{"compound": "Ti2RuRhCo2Al2", "space_group": "P-4m2", "method": "PET-OMat-S (machine-learned potential)", "elastic constant C44 [GPa]": 108.2, "Poisson's ratio (Hill average)": 0.296, "longitudinal speed of sound in a polycrystal [km/s]": 6.511, "transverse speed of sound in a polycrystal [km/s]": 3.504, "elastic Debye temperature [K]": 492.0}
{"compound": "AsIn3PSb", "space_group": "Pm", "system": "[100] axis strained uniaxially by -2.4%", "method": "r2SCAN meta-GGA", "remark": "doubtful", "extinction coefficient at 589 nm": 0.985}
{"compound": "AlC2SeSn4", "space_group": "P-6m2", "method": "PET-MAD-S 1.6 (machine-learned potential)", "shear modulus (Hill average) [GPa]": 39.58, "Young's modulus (Hill average) [GPa]": 99.21, "elastic constant C11 [GPa]": 122.3, "elastic constant C12 [GPa]": 40.86, "elastic constant C13 [GPa]": 36.44, "elastic constant C33 [GPa]": 131.2}
{"compound": "As4Se7Sn", "space_group": "P-3m1", "method": "r²SCAN+rVV10", "volume [Å³ per atom]": 23.6}
{"compound": "La2Pt4InCd3", "space_group": "P-4m2", "method": "AM05", "remark": "doubtful: it includes the strain energy of another functional's geometry", "energy of formation [eV per atom]": -0.52}
{"compound": "F6K2Zr", "space_group": "P-62m", "system": "fixed K2UF6 cell", "method": "GGA-PBEsol", "elastic constant C33 [GPa]": 83.26, "elastic constant C44 [GPa]": 11.03, "Poisson's ratio (Hill average)": 0.265, "longitudinal speed of sound in a polycrystal [km/s]": 3.931, "transverse speed of sound in a polycrystal [km/s]": 2.224, "elastic Debye temperature [K]": 297.3}
{"compound": "CuGe2Mn5", "space_group": "Amm2", "system": "[010] axis strained uniaxially by -3%", "method": "PBEsol+DMFT", "calculated band gap [eV]": 0.00}
{"compound": "BaO6Sb2", "space_group": "C2/c", "method": "r²SCAN0", "calculated band gap [eV]": 5.23}